{"formula": "tetragonal TiZrCN", "sg": "P4/mmm, no. 123", "xc": "PBEsol", "lowest optical phonon at the zone centre (negative if imaginary) [cm⁻¹]": 249.4}
{"formula": "tetragonal BaRu2AsP", "sg": "I4mm, no. 107", "xc": "HSE12s", "lowest optical phonon at the zone centre (negative if imaginary) [cm⁻¹]": 77.08}